Relaxed structures from a DFT study of Bi at the Σ7 (321)[-111] symmetric tilt grain boundary in fcc Cu

They can include metastable forms and reference structures, such as a clean host or a free molecule. Learned potentials proposed many of the starting structures, and made any amorphous part.

A periodic cell (1 Bi and 199 Cu atoms), relaxed in r2SCAN with the first 32 atoms held:
200
Lattice="8.2576 -3.8621 0 8.2576 7.7243 0 0 0 24.3917" pbc="T T T"
Cu 5.228 -0.902 0.662
Cu 3.164 2.96 0.662
Cu 9.357 2.96 0.662
Cu 7.293 6.822 0.662
Cu 3.298 0.558 1.048
Cu 9.491 0.558 1.048
Cu 7.427 4.42 1.048
Cu 13.62 4.42 1.048
Cu 9.492 -2.159 1.667
Cu 7.427 1.703 1.667
Cu 13.621 1.704 1.667
Cu 11.556 5.566 1.667
Cu 7.43 -0.774 1.836
Cu 5.365 3.088 1.836
Cu 11.559 3.088 1.836
Cu 9.494 6.95 1.836
Cu 4.968 -0.919 22.712
Cu 11.162 -0.919 22.712
Cu 9.097 2.943 22.712
Cu 15.29 2.943 22.712
Cu 6.919 -2.384 23.582
Cu 4.854 1.478 23.582
Cu 11.048 1.478 23.582
Cu 8.983 5.34 23.582
Cu 0.879 0.191 23.867
Cu 7.073 0.191 23.867
Cu 5.008 4.053 23.867
Cu 11.202 4.053 23.867
Cu 2.865 -1.233 23.986
Cu 9.059 -1.233 23.986
Cu 6.994 2.629 23.986
Cu 13.188 2.629 23.986
Cu 7.431 -3.179 2.486
Cu 5.366 0.684 2.49
Cu 11.56 0.684 2.484
Cu 9.495 4.545 2.491
Cu 5.386 -1.78 2.997
Cu 3.322 2.081 2.997
Cu 9.514 2.082 2.998
Cu 7.451 5.942 3.001
Cu 3.288 -0.415 3.404
Cu 9.482 -0.413 3.402
Cu 7.417 3.447 3.408
Cu 13.612 3.449 3.4
Cu 1.237 0.912 3.935
Cu 7.43 0.917 3.937
Cu 5.367 4.776 3.936
Cu 11.56 4.776 3.933
Cu 7.441 -1.532 4.359
Cu 5.377 2.328 4.368
Cu 11.57 2.329 4.356
Cu 9.505 6.186 4.368
Cu 5.359 -0.144 4.872
Cu 11.553 -0.145 4.863
Cu 9.489 3.715 4.876
Cu 15.684 3.717 4.868
Cu 3.303 1.223 5.346
Cu 9.495 1.227 5.346
Cu 13.625 5.091 5.343
Cu 7.433 5.086 5.357
Cu 3.299 -1.264 5.792
Cu 9.492 -1.261 5.786
Cu 7.429 2.601 5.802
Cu 13.624 2.607 5.781
Cu 1.24 0.101 6.294
Cu 7.431 0.108 6.293
Cu 5.367 3.967 6.295
Cu 11.56 3.971 6.289
Cu 7.426 -2.361 6.765
Cu 5.363 1.498 6.782
Cu 11.554 1.507 6.753
Cu 9.489 5.358 6.788
Cu 5.366 -0.969 7.237
Cu 3.299 2.889 7.217
Cu 9.493 2.89 7.248
Cu 7.436 6.758 7.234
Cu 3.304 0.378 7.718
Cu 9.493 0.385 7.715
Cu 7.431 4.244 7.74
Cu 13.625 4.258 7.713
Cu 13.625 1.777 8.134
Cu 9.484 -2.103 8.15
Cu 7.427 1.756 8.174
Cu 11.553 5.627 8.162
Cu 7.432 -0.73 8.674
Cu 5.372 3.123 8.684
Cu 11.56 3.145 8.673
Cu 9.506 6.996 8.695
Cu 11.552 0.701 9.131
Cu 7.407 -3.17 9.194
Cu 5.34 0.689 9.22
Cu 9.468 4.553 9.229
Cu 3.303 2.066 9.531
Cu 5.372 -1.769 9.572
Cu 9.516 2.071 9.583
Cu 7.453 5.96 9.564
Cu 3.294 -0.49 10.108
Cu 9.482 -0.499 10.092
Cu 7.44 3.345 10.118
Cu 13.618 3.385 10.075
Cu 5.402 4.803 10.435
Cu 1.209 0.931 10.488
Cu 7.391 0.896 10.504
Cu 11.534 4.796 10.49
Cu 7.458 -1.52 11.226
Cu 11.649 2.389 11.224
Cu 5.478 2.367 11.333
Cu 11.598 -0.168 11.408
Cu 9.614 6.256 11.364
Cu 15.59 3.663 11.629
Cu 5.281 -0.19 11.676
Cu 9.467 3.659 11.652
Cu 9.426 1.207 11.783
Cu 3.3 1.265 11.759
Cu 7.511 5.098 11.761
Cu 13.602 5.094 11.768
Cu 0.967 0.732 12.824
Cu 11.307 4.749 12.845
Cu 5.249 4.81 12.767
Cu 7.136 0.893 12.87
Cu 8.906 -0.784 13.095
Cu 2.96 -0.575 13.228
Cu 7.027 3.298 13.195
Cu 13.258 3.337 13.277
Cu 7.098 6.069 13.842
Cu 4.992 -1.737 13.877
Bi 11.15 0.768 13.892
Cu 2.856 1.966 13.916
Cu 9.016 2.275 13.877
Cu 7.066 -3.064 14.029
Cu 9.128 4.699 14.006
Cu 4.975 0.724 14.076
Cu 7.022 -0.681 14.738
Cu 5.034 3.119 14.703
Cu 11.167 3.284 14.792
Cu 9.145 7.051 14.753
Cu 9.062 -2.09 15.226
Cu 7.016 1.774 15.223
Cu 13.316 1.809 15.248
Cu 11.175 5.663 15.228
Cu 7.097 4.271 15.583
Cu 2.939 0.375 15.694
Cu 9.055 0.405 15.683
Cu 13.281 4.283 15.653
Cu 11.168 -0.973 16.206
Cu 4.988 -0.938 16.18
Cu 9.111 2.941 16.197
Cu 15.34 2.951 16.157
Cu 7.042 -2.332 16.615
Cu 4.972 1.517 16.61
Cu 9.121 5.388 16.595
Cu 11.177 1.545 16.672
Cu 0.867 0.144 17.128
Cu 7.039 0.141 17.128
Cu 5 3.995 17.092
Cu 11.194 4.02 17.143
Cu 2.922 -1.238 17.611
Cu 9.108 -1.235 17.603
Cu 7.045 2.632 17.582
Cu 13.252 2.637 17.593
Cu 7.056 5.113 18.005
Cu 13.251 5.119 18.049
Cu 2.92 1.243 18.062
Cu 9.109 1.251 18.052
Cu 4.977 -0.112 18.542
Cu 11.175 -0.115 18.543
Cu 15.305 3.749 18.532
Cu 9.109 3.753 18.541
Cu 7.052 -1.504 19.029
Cu 4.986 2.358 19.017
Cu 11.179 2.364 19.04
Cu 9.114 6.216 19.019
Cu 9.104 -2.903 19.49
Cu 7.039 0.963 19.485
Cu 13.239 0.962 19.47
Cu 11.172 4.825 19.497
Cu 2.908 -0.394 19.981
Cu 9.102 -0.392 19.98
Cu 7.037 3.473 19.959
Cu 13.235 3.471 19.971
Cu 4.98 -1.765 20.401
Cu 2.914 2.096 20.403
Cu 9.106 2.095 20.402
Cu 7.043 5.955 20.385
Cu 7.029 -3.137 20.926
Cu 4.964 0.729 20.928
Cu 11.161 0.728 20.928
Cu 9.093 4.588 20.927
Cu 7.055 -0.701 21.464
Cu 4.992 3.163 21.455
Cu 11.186 3.16 21.466
Cu 9.118 7.021 21.46
Cu 9.08 -2.097 21.808
Cu 7.018 1.77 21.803
Cu 13.216 1.767 21.8
Cu 11.146 5.628 21.809
Cu 2.902 0.503 22.343
Cu 9.096 0.504 22.344
Cu 7.033 4.363 22.334
Cu 13.226 4.364 22.339

A periodic cell (1 Bi and 199 Cu atoms), relaxed in r2SCAN with the first 32 atoms held:
200
Lattice="8.2576 -3.8621 0 8.2576 7.7243 0 0 0 24.3917" pbc="T T T"
Cu 5.228 -0.902 0.662
Cu 3.164 2.96 0.662
Cu 9.357 2.96 0.662
Cu 7.293 6.822 0.662
Cu 3.298 0.558 1.048
Cu 9.491 0.558 1.048
Cu 7.427 4.42 1.048
Cu 13.62 4.42 1.048
Cu 9.492 -2.159 1.667
Cu 7.427 1.703 1.667
Cu 13.621 1.704 1.667
Cu 11.556 5.566 1.667
Cu 7.43 -0.774 1.836
Cu 5.365 3.088 1.836
Cu 11.559 3.088 1.836
Cu 9.494 6.95 1.836
Cu 4.968 -0.919 22.712
Cu 11.162 -0.919 22.712
Cu 9.097 2.943 22.712
Cu 15.29 2.943 22.712
Cu 6.919 -2.384 23.582
Cu 4.854 1.478 23.582
Cu 11.048 1.478 23.582
Cu 8.983 5.34 23.582
Cu 0.879 0.191 23.867
Cu 7.073 0.191 23.867
Cu 5.008 4.053 23.867
Cu 11.202 4.053 23.867
Cu 2.865 -1.233 23.986
Cu 9.059 -1.233 23.986
Cu 6.994 2.629 23.986
Cu 13.188 2.629 23.986
Cu 7.429 -3.179 2.484
Cu 5.366 0.683 2.484
Cu 11.559 0.684 2.487
Cu 9.495 4.545 2.483
Cu 5.384 -1.781 2.994
Cu 3.319 2.085 2.995
Cu 9.514 2.079 3.001
Cu 7.449 5.943 2.991
Cu 3.286 -0.411 3.4
Cu 9.482 -0.412 3.409
Cu 7.417 3.45 3.397
Cu 13.606 3.447 3.402
Cu 1.234 0.918 3.934
Cu 7.431 0.915 3.933
Cu 5.365 4.775 3.933
Cu 11.556 4.773 3.932
Cu 7.439 -1.534 4.356
Cu 5.374 2.328 4.355
Cu 11.566 2.323 4.367
Cu 9.503 6.191 4.354
Cu 5.356 -0.146 4.863
Cu 11.551 -0.142 4.874
Cu 9.489 3.717 4.865
Cu 15.676 3.712 4.859
Cu 3.297 1.231 5.34
Cu 7.43 5.09 5.338
Cu 13.621 5.086 5.34
Cu 9.494 1.227 5.363
Cu 3.295 -1.262 5.781
Cu 9.489 -1.255 5.798
Cu 7.427 2.61 5.773
Cu 13.615 2.597 5.789
Cu 1.232 0.105 6.279
Cu 7.427 0.102 6.28
Cu 5.364 3.969 6.288
Cu 11.559 3.965 6.289
Cu 7.424 -2.375 6.752
Cu 5.35 1.5 6.759
Cu 11.549 1.5 6.795
Cu 9.489 5.362 6.765
Cu 5.358 -0.977 7.225
Cu 3.294 2.9 7.24
Cu 9.5 2.905 7.237
Cu 7.419 6.749 7.224
Cu 3.294 0.386 7.696
Cu 13.618 4.249 7.71
Cu 7.435 4.263 7.71
Cu 9.492 0.388 7.753
Cu 7.421 1.783 8.099
Cu 11.548 5.623 8.148
Cu 9.489 -2.108 8.158
Cu 13.615 1.76 8.159
Cu 7.431 -0.77 8.637
Cu 5.367 3.139 8.664
Cu 11.572 3.148 8.693
Cu 9.475 6.993 8.653
Cu 7.387 -3.191 9.179
Cu 5.336 0.665 9.183
Cu 11.54 0.702 9.249
Cu 9.48 4.579 9.223
Cu 5.36 -1.786 9.573
Cu 3.308 2.073 9.555
Cu 9.533 2.12 9.565
Cu 7.444 5.949 9.569
Cu 3.223 -0.482 10.041
Cu 9.514 -0.532 10.129
Cu 7.437 3.382 10.063
Cu 13.622 3.362 10.076
Cu 7.497 0.916 10.311
Cu 1.163 0.884 10.483
Cu 5.366 4.797 10.5
Cu 11.545 4.809 10.5
Cu 5.363 2.371 11.11
Cu 7.477 -1.562 11.19
Cu 11.738 2.433 11.418
Cu 9.607 6.249 11.412
Cu 5.041 -0.315 11.629
Cu 11.56 -0.197 11.674
Cu 15.62 3.643 11.659
Cu 9.474 3.692 11.65
Cu 3.197 1.245 11.763
Cu 9.657 1.249 11.757
Cu 13.635 5.028 11.782
Cu 7.465 5.079 11.759
Bi 7.064 0.918 12.799
Cu 0.954 0.83 12.855
Cu 11.341 4.732 12.863
Cu 5.142 4.752 12.86
Cu 9.218 -0.638 13.167
Cu 2.921 -0.579 13.269
Cu 13.289 3.287 13.297
Cu 7.134 3.476 13.427
Cu 5.006 -1.757 13.888
Cu 2.949 2.112 13.895
Cu 9.233 2.227 13.867
Cu 7.101 6.001 13.874
Cu 11.213 0.75 14.044
Cu 7.066 -3.126 14.077
Cu 9.197 4.682 14.068
Cu 4.874 0.672 14.275
Cu 4.999 3.168 14.744
Cu 11.246 3.182 14.743
Cu 7.071 -0.751 14.832
Cu 9.133 7.045 14.751
Cu 9.109 -2.092 15.214
Cu 13.26 1.757 15.226
Cu 11.194 5.641 15.244
Cu 7.059 1.822 15.342
Cu 9.164 0.413 15.608
Cu 2.908 0.397 15.701
Cu 7.092 4.308 15.715
Cu 13.293 4.263 15.66
Cu 4.992 -0.956 16.217
Cu 11.193 -0.931 16.168
Cu 15.33 2.932 16.177
Cu 9.148 2.955 16.17
Cu 7.059 -2.36 16.642
Cu 11.191 1.521 16.59
Cu 9.138 5.402 16.624
Cu 4.978 1.523 16.656
Cu 0.865 0.141 17.134
Cu 7.066 0.139 17.147
Cu 5.003 3.997 17.126
Cu 11.206 4.002 17.12
Cu 2.929 -1.236 17.621
Cu 9.121 -1.228 17.577
Cu 7.061 2.643 17.638
Cu 13.256 2.622 17.588
Cu 9.126 1.257 18.017
Cu 2.92 1.257 18.059
Cu 7.065 5.124 18.062
Cu 13.251 5.102 18.058
Cu 11.18 -0.112 18.529
Cu 15.307 3.743 18.549
Cu 9.123 3.756 18.539
Cu 4.983 -0.115 18.563
Cu 7.056 -1.508 19.032
Cu 4.989 2.358 19.042
Cu 11.185 2.352 19.011
Cu 9.123 6.222 19.037
Cu 9.107 -2.898 19.486
Cu 7.049 0.961 19.497
Cu 13.243 0.961 19.485
Cu 11.177 4.818 19.492
Cu 2.911 -0.39 19.987
Cu 9.11 -0.389 19.959
Cu 7.047 3.474 19.989
Cu 13.234 3.462 19.975
Cu 4.982 -1.771 20.406
Cu 2.917 2.098 20.404
Cu 9.115 2.095 20.39
Cu 7.049 5.959 20.408
Cu 7.032 -3.136 20.932
Cu 4.968 0.73 20.94
Cu 11.164 0.726 20.921
Cu 9.099 4.59 20.932
Cu 7.06 -0.702 21.463
Cu 4.995 3.162 21.468
Cu 11.185 3.158 21.459
Cu 9.123 7.026 21.468
Cu 9.085 -2.092 21.802
Cu 7.024 1.766 21.809
Cu 13.213 1.765 21.806
Cu 11.149 5.628 21.808
Cu 2.903 0.505 22.349
Cu 9.101 0.501 22.334
Cu 7.034 4.367 22.347
Cu 13.225 4.363 22.342

A periodic cell (1 Bi and 199 Cu atoms), relaxed in r2SCAN with the first 32 atoms held:
200
Lattice="8.2576 -3.8621 0 8.2576 7.7243 0 0 0 24.3917" pbc="T T T"
Cu 5.228 -0.902 0.662
Cu 3.164 2.96 0.662
Cu 9.357 2.96 0.662
Cu 7.293 6.822 0.662
Cu 3.298 0.558 1.048
Cu 9.491 0.558 1.048
Cu 7.427 4.42 1.048
Cu 13.62 4.42 1.048
Cu 9.492 -2.159 1.667
Cu 7.427 1.703 1.667
Cu 13.621 1.704 1.667
Cu 11.556 5.566 1.667
Cu 7.43 -0.774 1.836
Cu 5.365 3.088 1.836
Cu 11.559 3.088 1.836
Cu 9.494 6.95 1.836
Cu 4.968 -0.919 22.712
Cu 11.162 -0.919 22.712
Cu 9.097 2.943 22.712
Cu 15.29 2.943 22.712
Cu 6.919 -2.384 23.582
Cu 4.854 1.478 23.582
Cu 11.048 1.478 23.582
Cu 8.983 5.34 23.582
Cu 0.879 0.191 23.867
Cu 7.073 0.191 23.867
Cu 5.008 4.053 23.867
Cu 11.202 4.053 23.867
Cu 2.865 -1.233 23.986
Cu 9.059 -1.233 23.986
Cu 6.994 2.629 23.986
Cu 13.188 2.629 23.986
Cu 7.434 -3.182 2.487
Cu 5.37 0.685 2.483
Cu 11.567 0.683 2.491
Cu 9.5 4.546 2.479
Cu 5.392 -1.78 2.994
Cu 3.329 2.084 2.998
Cu 9.525 2.081 2.991
Cu 7.457 5.94 2.997
Cu 3.299 -0.411 3.399
Cu 9.495 -0.415 3.399
Cu 7.429 3.449 3.4
Cu 13.622 3.445 3.405
Cu 1.249 0.911 3.93
Cu 7.444 0.913 3.926
Cu 5.383 4.775 3.939
Cu 11.575 4.774 3.927
Cu 7.458 -1.537 4.352
Cu 5.392 2.328 4.359
Cu 11.587 2.324 4.367
Cu 9.523 6.187 4.352
Cu 5.378 -0.143 4.863
Cu 11.576 -0.145 4.879
Cu 9.51 3.719 4.852
Cu 15.701 3.706 4.871
Cu 3.323 1.228 5.345
Cu 9.519 1.223 5.329
Cu 13.65 5.088 5.334
Cu 7.456 5.084 5.353
Cu 3.328 -1.261 5.776
Cu 9.519 -1.265 5.778
Cu 7.449 2.599 5.781
Cu 13.648 2.595 5.796
Cu 1.267 0.095 6.281
Cu 7.456 0.104 6.272
Cu 5.396 3.963 6.301
Cu 11.595 3.97 6.282
Cu 7.462 -2.371 6.752
Cu 5.385 1.502 6.769
Cu 11.586 1.502 6.785
Cu 9.525 5.365 6.757
Cu 5.402 -0.97 7.223
Cu 3.336 2.891 7.247
Cu 9.527 2.9 7.185
Cu 7.467 6.746 7.251
Cu 3.343 0.384 7.704
Cu 9.53 0.376 7.685
Cu 7.469 4.239 7.729
Cu 13.672 4.26 7.695
Cu 9.534 -2.123 8.13
Cu 7.434 1.749 8.145
Cu 11.607 5.631 8.137
Cu 13.664 1.75 8.165
Cu 7.467 -0.742 8.642
Cu 5.405 3.126 8.706
Cu 11.616 3.142 8.685
Cu 9.55 6.994 8.671
Cu 7.484 -3.164 9.195
Cu 5.371 0.674 9.195
Cu 11.599 0.689 9.212
Cu 9.533 4.568 9.159
Cu 9.502 2.105 9.438
Cu 5.439 -1.777 9.578
Cu 3.356 2.057 9.578
Cu 7.522 5.936 9.594
Cu 9.512 -0.563 10.008
Cu 13.734 3.399 10.008
Cu 3.336 -0.486 10.07
Cu 7.467 3.367 10.102
Cu 1.269 0.91 10.495
Cu 7.396 0.855 10.485
Cu 5.434 4.788 10.517
Cu 11.595 4.841 10.468
Cu 7.531 -1.545 11.316
Cu 5.546 2.299 11.315
Cu 11.977 2.569 11.392
Cu 9.64 6.296 11.37
Cu 9.525 3.843 11.547
Cu 11.762 -0.3 11.629
Cu 5.317 -0.263 11.661
Cu 15.661 3.655 11.65
Cu 3.357 1.173 11.798
Cu 13.647 5.02 11.781
Cu 7.491 5.093 11.814
Bi 9.709 1.263 11.867
Cu 0.99 0.836 12.846
Cu 7.057 0.89 12.903
Cu 13.363 0.984 12.901
Cu 11.333 4.761 12.857
Cu 2.903 -0.582 13.288
Cu 6.966 3.312 13.26
Cu 8.908 -0.698 13.35
Cu 13.266 3.37 13.396
Cu 4.983 -1.719 13.87
Cu 2.856 2.144 13.861
Cu 7.055 6.044 13.881
Cu 7.073 -3.045 14.032
Cu 9.106 4.665 13.998
Cu 4.909 0.756 14.068
Cu 8.985 2.215 14.064
Cu 11.166 0.722 14.209
Cu 4.933 3.174 14.705
Cu 11.144 3.184 14.745
Cu 9.099 7.041 14.739
Cu 6.966 -0.667 14.799
Cu 11.137 5.63 15.227
Cu 9.064 -2.11 15.27
Cu 6.938 1.78 15.263
Cu 13.213 1.782 15.259
Cu 2.899 0.407 15.646
Cu 7.053 4.268 15.612
Cu 9.07 0.396 15.688
Cu 13.239 4.297 15.677
Cu 4.935 -0.922 16.18
Cu 11.139 -0.937 16.175
Cu 15.286 2.952 16.163
Cu 9.087 2.956 16.26
Cu 7.01 -2.33 16.629
Cu 4.923 1.527 16.617
Cu 11.135 1.531 16.625
Cu 9.081 5.394 16.6
Cu 0.832 0.134 17.126
Cu 7.01 0.146 17.148
Cu 4.964 3.995 17.103
Cu 11.164 4.013 17.128
Cu 2.887 -1.233 17.595
Cu 9.08 -1.235 17.613
Cu 7.01 2.634 17.606
Cu 13.217 2.635 17.599
Cu 2.885 1.249 18.041
Cu 7.026 5.116 18.016
Cu 9.081 1.249 18.064
Cu 13.218 5.123 18.051
Cu 4.946 -0.11 18.546
Cu 11.149 -0.114 18.536
Cu 15.276 3.749 18.538
Cu 9.084 3.763 18.564
Cu 7.025 -1.504 19.037
Cu 4.957 2.357 19.022
Cu 11.155 2.36 19.023
Cu 9.09 6.22 19.023
Cu 9.082 -2.904 19.49
Cu 7.015 0.964 19.497
Cu 13.217 0.962 19.472
Cu 11.152 4.828 19.49
Cu 2.889 -0.391 19.975
Cu 9.085 -0.392 19.982
Cu 7.018 3.476 19.974
Cu 13.213 3.473 19.974
Cu 4.962 -1.764 20.405
Cu 2.897 2.095 20.399
Cu 9.09 2.097 20.408
Cu 7.025 5.956 20.393
Cu 7.015 -3.136 20.93
Cu 4.949 0.73 20.932
Cu 11.147 0.728 20.925
Cu 9.08 4.594 20.936
Cu 7.047 -0.7 21.465
Cu 4.982 3.164 21.456
Cu 11.176 3.162 21.459
Cu 9.11 7.024 21.46
Cu 9.072 -2.098 21.808
Cu 7.007 1.768 21.808
Cu 13.203 1.766 21.801
Cu 11.139 5.63 21.808
Cu 2.896 0.503 22.343
Cu 9.091 0.503 22.345
Cu 7.025 4.366 22.343
Cu 13.219 4.365 22.343

A slab (1 Bi and 200 Cu atoms), relaxed in r2SCAN with the first 32 atoms held:
201
Lattice="8.2576 -3.8621 0 8.2576 7.7243 0 0 0 36.37" pbc="T T F"
Cu 4.974 -0.899 16.291
Cu 11.168 -0.899 16.291
Cu 9.103 2.963 16.291
Cu 15.297 2.963 16.291
Cu 6.921 -2.365 17.173
Cu 4.856 1.497 17.173
Cu 11.05 1.497 17.173
Cu 8.985 5.359 17.173
Cu 0.884 0.216 17.443
Cu 7.078 0.216 17.443
Cu 5.014 4.078 17.443
Cu 11.207 4.078 17.443
Cu 2.869 -1.207 17.562
Cu 9.063 -1.207 17.562
Cu 6.998 2.655 17.562
Cu 13.192 2.655 17.562
Cu 5.237 -0.889 18.631
Cu 11.431 -0.889 18.631
Cu 9.366 2.973 18.631
Cu 15.559 2.973 18.631
Cu 3.312 0.571 19.028
Cu 9.506 0.571 19.028
Cu 7.441 4.433 19.028
Cu 13.635 4.433 19.028
Cu 9.502 -2.153 19.629
Cu 7.438 1.709 19.629
Cu 13.631 1.709 19.629
Cu 11.566 5.571 19.629
Cu 7.442 -0.772 19.793
Cu 5.377 3.09 19.793
Cu 11.571 3.09 19.793
Cu 9.506 6.952 19.793
Cu 9.112 -2.84 6.508
Cu 7.048 1.021 6.507
Cu 13.241 1.021 6.508
Cu 11.176 4.884 6.508
Cu 2.886 -0.373 6.901
Cu 9.079 -0.374 6.9
Cu 7.015 3.488 6.901
Cu 13.208 3.489 6.901
Cu 4.951 -1.745 7.309
Cu 2.886 2.117 7.31
Cu 9.08 2.117 7.309
Cu 7.016 5.979 7.31
Cu 7.003 -3.138 7.755
Cu 4.939 0.724 7.754
Cu 11.132 0.723 7.754
Cu 9.068 4.586 7.753
Cu 6.99 -0.69 8.222
Cu 4.926 3.172 8.222
Cu 11.119 3.172 8.221
Cu 9.055 7.035 8.222
Cu 9.061 -2.031 8.763
Cu 6.997 1.831 8.762
Cu 13.19 1.831 8.762
Cu 11.125 5.693 8.763
Cu 2.886 0.46 9.226
Cu 9.079 0.46 9.226
Cu 7.015 4.322 9.226
Cu 13.208 4.322 9.225
Cu 4.956 -0.919 9.695
Cu 11.149 -0.919 9.695
Cu 9.085 2.943 9.695
Cu 15.278 2.943 9.695
Cu 7.017 -2.303 10.172
Cu 4.953 1.559 10.172
Cu 11.146 1.56 10.172
Cu 9.081 5.422 10.172
Cu 0.828 0.166 10.643
Cu 7.021 0.167 10.642
Cu 4.957 4.029 10.643
Cu 11.15 4.028 10.642
Cu 2.896 -1.208 11.13
Cu 9.089 -1.209 11.13
Cu 7.025 2.653 11.13
Cu 13.218 2.654 11.129
Cu 2.896 1.278 11.598
Cu 9.089 1.278 11.597
Cu 7.025 5.14 11.598
Cu 13.218 5.14 11.598
Cu 4.96 -0.094 12.08
Cu 11.152 -0.094 12.08
Cu 9.088 3.768 12.08
Cu 15.282 3.769 12.081
Cu 7.031 -1.477 12.573
Cu 4.967 2.384 12.572
Cu 11.16 2.384 12.573
Cu 9.095 6.246 12.573
Cu 9.09 -2.877 13.034
Cu 7.026 0.985 13.033
Cu 13.219 0.986 13.034
Cu 11.155 4.848 13.033
Cu 2.896 -0.372 13.524
Cu 9.089 -0.372 13.524
Cu 7.025 3.49 13.523
Cu 13.218 3.49 13.523
Cu 4.97 -1.743 13.963
Cu 2.906 2.119 13.963
Cu 9.099 2.119 13.963
Cu 7.035 5.981 13.963
Cu 7.026 -3.117 14.48
Cu 4.962 0.744 14.481
Cu 11.155 0.744 14.481
Cu 9.091 4.606 14.48
Cu 7.052 -0.683 15.021
Cu 4.988 3.179 15.019
Cu 11.181 3.179 15.02
Cu 9.117 7.041 15.02
Cu 9.081 -2.076 15.371
Cu 7.017 1.786 15.37
Cu 13.21 1.785 15.371
Cu 11.146 5.648 15.37
Cu 2.907 0.519 15.898
Cu 9.101 0.519 15.898
Cu 7.036 4.38 15.897
Cu 13.23 4.38 15.898
Cu 7.444 -3.175 20.478
Cu 5.38 0.688 20.478
Cu 11.573 0.686 20.48
Cu 9.508 4.549 20.474
Cu 5.398 -1.773 20.979
Cu 3.335 2.089 20.983
Cu 9.525 2.09 20.983
Cu 7.46 5.949 20.98
Cu 3.298 -0.411 21.39
Cu 9.491 -0.411 21.388
Cu 7.426 3.448 21.392
Cu 13.62 3.451 21.388
Cu 1.25 0.927 21.916
Cu 7.442 0.929 21.917
Cu 5.377 4.787 21.92
Cu 11.57 4.79 21.917
Cu 7.452 -1.52 22.343
Cu 11.58 2.34 22.347
Cu 9.514 6.202 22.343
Cu 5.389 2.34 22.355
Cu 5.368 -0.138 22.868
Cu 11.561 -0.14 22.871
Cu 9.497 3.724 22.866
Cu 15.692 3.721 22.866
Cu 3.314 1.235 23.342
Cu 9.507 1.232 23.338
Cu 7.441 5.092 23.338
Cu 13.633 5.098 23.335
Cu 9.501 -1.25 23.792
Cu 3.301 -1.247 23.797
Cu 7.44 2.612 23.803
Cu 13.629 2.612 23.789
Cu 1.246 0.122 24.287
Cu 7.438 0.123 24.285
Cu 5.372 3.985 24.297
Cu 11.564 3.985 24.284
Cu 7.436 -2.349 24.753
Cu 5.375 1.513 24.775
Cu 11.569 1.513 24.766
Cu 9.5 5.379 24.766
Cu 5.364 -0.973 25.246
Cu 9.501 2.889 25.243
Cu 7.436 6.746 25.243
Cu 3.305 2.889 25.254
Cu 3.303 0.399 25.735
Cu 9.499 0.399 25.727
Cu 7.434 4.258 25.734
Cu 13.627 4.259 25.716
Cu 9.49 -2.079 26.19
Cu 7.432 1.779 26.205
Cu 13.628 1.791 26.19
Cu 11.563 5.646 26.191
Cu 7.42 -0.697 26.676
Cu 5.369 3.173 26.69
Cu 11.569 3.173 26.675
Cu 9.498 7.041 26.685
Cu 7.426 -3.173 27.133
Cu 9.497 4.557 27.136
Cu 5.361 0.687 27.157
Cu 11.565 0.691 27.156
Cu 5.356 -1.81 27.613
Cu 3.287 2.058 27.617
Cu 9.482 2.069 27.611
Cu 7.414 5.928 27.616
Cu 3.279 -0.463 28.145
Cu 9.463 -0.44 28.094
Cu 7.413 3.402 28.148
Cu 13.605 3.409 28.145
Cu 1.22 0.931 28.62
Cu 7.417 0.96 28.62
Cu 5.352 4.814 28.614
Cu 11.542 4.814 28.61
Cu 7.41 -1.516 29.099
Cu 5.37 2.344 29.066
Cu 11.562 2.355 29.057
Cu 9.491 6.193 29.06
Cu 5.348 -0.142 29.468
Cu 11.579 -0.135 29.518
Cu 9.487 3.707 29.467
Cu 15.675 3.715 29.485
Cu 3.337 1.238 29.915
Cu 9.528 1.25 29.902
Cu 7.459 5.106 29.869
Cu 13.632 5.109 29.877
Bi 9.452 -1.286 30.9
